Q: What does r²SCAN give for MgGa3 (space group I4/mmm)?
A: The D_calc is 5.429 g/cc, the mean nearest-neighbor separation is 2.888 Å, the lattice constant a is 4.084 Å, the c-axis lattice parameter is 8.563 Å and the mean bond length between the Ga site and its 12 nearest neighbours is 2.935 Å.